First-principles data

When gaseous SrI (name: strontium monoiodide) is calculated with ωB97M-V//ωB97X-D3(BJ), the Sr(5s) character of the attached electron's orbital at the anion's equilibrium geometry is 86 %, the fraction of the relaxed anion's excess-electron orbital outside the occupied free-atom shells is 8 % and the r_rms (added-electron orbital, anion at its optimized geometry) is 2.9 Å.
We ran ωB97M-V//ωB97X-D3(BJ) on gaseous SrI2 (name: strontium diiodide) and found that its Sr(5s) character of the attached electron's orbital at the anion's equilibrium geometry is 70 %, its I(5p) character of the attached electron's orbital at the anion's equilibrium geometry is 5 %, its fraction of the relaxed anion's excess-electron orbital outside the occupied free-atom shells is 22 % and its r_rms (added-electron orbital, anion at its optimized geometry) is 2.8 Å.